{"compound": "bare (1̄11) surface of monoclinic ZrO₂", "system": "surface Zr atom (bonded to H and 6 O; 1.3 Å below the adsorbate-free surface's top heavy atom) beside reacted SiHMe3 (split into C3H9Si (on O) and H (on Zr)), adsorption density 0.75 nm⁻²", "method": "PBEsol ΔSCF on r²SCAN+rVV10 geometries", "remark": "its lab check passed, but had no case like this; its calibration, in a metal, may not carry over; other products may be lower; less sure for a transition metal in a compound", "Zr 3d5/2 binding energy (referenced to the vacuum level of the adsorbate-free surface, calibrated to one measured line) [eV]": 186.13}